NaPuO(AsO<sub>4</sub>) (No. 15)
functional: DFT (r2SCAN)
formation energy: -2.33 eV/atom

Ca2AuAs (Amm2)
functional: r²SCAN+rVV10
formation energy: -1.08 eV/atom

monoclinic SrRuF₆ (C2)
functional: DFT (r2SCAN)
formation energy: -2.86 eV/atom

Ni<sub>9</sub>AlAs<sub>2</sub> (No. 123)
functional: DFT (r2SCAN)
formation energy: -0.24 eV/atom

Rh<sub>2</sub>CuAl<sub>4</sub> (No. 123)
functional: DFT (r2SCAN)
formation energy: -0.70 eV/atom

ScPt<sub>2</sub>Zn<sub>4</sub> (No. 136)
functional: DFT (r2SCAN)
formation energy: -0.62 eV/atom

Sc<sub>2</sub>Fe<sub>3</sub>Ge<sub>4</sub> (No. 69)
functional: DFT (r2SCAN)
formation energy: -0.34 eV/atom

La<sub>2</sub>PdPt<sub>3</sub>Sn<sub>4</sub> (No. 115)
functional: DFT (r2SCAN)
formation energy: -0.97 eV/atom

ZrGeTeSe<sub>3</sub> (No. 36)
functional: r²SCAN+rVV10
formation energy: -0.80 eV/atom

CmNbO<sub>4</sub> (No. 13)
functional: DFT (r2SCAN)
formation energy: -3.32 eV/atom

EuBN2 (R-3c)
functional: DFT (r2SCAN)
formation energy: -1.27 eV/atom

Sr4Pd4Al (P42/n)
functional: DFT (r2SCAN)
formation energy: -0.58 eV/atom

Ag<sub>2</sub>CuMgF<sub>6</sub> (No. 14)
functional: r²SCAN+U
formation energy: -2.19 eV/atom

CsNa<sub>2</sub>Cl<sub>3</sub> (No. 71)
functional: r²SCAN+rVV10
formation energy: -2.18 eV/atom

aluminium oxide (Al<sub>2</sub>O<sub>3</sub>) (No. 163)
functional: DFT (r2SCAN)
formation energy: -3.22 eV/atom
experiment: Al2O3 (corundum, R-3c): formation enthalpy = -1675 kJ/mol (298 K)

RbSrZnCl<sub>5</sub> (No. 15)
functional: r²SCAN+rVV10
formation energy: -2.19 eV/atom